Compound; Symmetry; Case; Method; Remark; Result
Al6As5Sb; C222; neutral As-on-Al antisite (next to 3 As and 1 Sb), 24-atom cell; r2SCAN+D4; -; calculated energy separation between the highest filled and lowest empty states 0.000 eV
orthorhombic Pb3O4; Pbam; vanadium on the Pb site (site 1 of 2), 1 in 12; r2SCAN+rVV10; -; calculated energy separation between the highest filled and lowest empty states 0.000 eV
Pb2Sn2S3Te; P-1; -; DFT (PBEsol); -; calculated energy separation between the highest filled and lowest empty states 0.000 eV
monoclinic Ge4Sb4S5Te5; Cm; -; rVV10; -; calculated energy separation between the highest filled and lowest empty states 0.000 eV
rhombohedral Tl2Cr2PbO8; R-3m; neutral Cr_Tl center, 26-atom cell; SCAN+rVV10; -; calculated energy separation between the highest filled and lowest empty states 0.091 eV
WMoS3Se; P-3m1; I substituting for Se, 1 in 6; r2SCAN+D3(BJ)-ATM; doubtful: the moment doesn't fit the electron count, so bands are partly filled on this k-mesh; calculated energy separation between the highest filled and lowest empty states 0.000 eV
monoclinic Pt4S4SeTe3; Cm; Br_S center (site 1 of 3), 1 in 12; hybrid DFT (HSE06); -; calculated energy separation between the highest filled and lowest empty states 0.000 eV
CaV2O5; Pmmn; -; B3LYP; not the ground state; "calculated energy separation between the highest filled and lowest empty states 3.253 eV; largest local spin magnetic moment μ_spin 0.776 Bohr magnetons"
tetragonal CaBi2O6; P4_2/mnm; neutral V_O center (site 1 of 2), 36-atom cell; DFT (PBEsol); -; calculated energy separation between the highest filled and lowest empty states 0.000 eV
ZrSn4S4Se6; P3m1; P substituting for Se (site 4 of 6), 1 in 18; DD-RSH-CAM; -; calculated energy separation between the highest filled and lowest empty states 0.000 eV
stannite Cu2CdSnS4; I-42m; -; hybrid DFT (HSE06); -; calculated energy separation between the highest filled and lowest empty states 1.050 eV
rhombohedral Ca2AgO6I; R3; neutral I_i center, 30-atom cell; DFT (r2SCAN); -; calculated energy separation between the highest filled and lowest empty states 0.000 eV
rhombohedral BeZn4S3Te2; R3m; Ag_Zn center (site 3 of 4), 25% Ag; r2SCAN+D4; -; calculated energy separation between the highest filled and lowest empty states 0.000 eV
trigonal Hf3SnSSe7; P3m1; neutral V_Se center (site 3 of 7), 36-atom cell; rVV10; doubtful: the moment doesn't fit the electron count, so bands are partly filled on this k-mesh; calculated energy separation between the highest filled and lowest empty states 0.000 eV
CsRbCd2Sb2; P-3m1; Ge substituting for Sb, 1 in 8; DFT-LDA; -; calculated energy separation between the highest filled and lowest empty states 0.000 eV
orthorhombic In5PAs2Sb2; Imm2; Al_In center (next to 2 P and 2 Sb), 10% Al; DFT-LDA; -; calculated energy separation between the highest filled and lowest empty states 0.042 eV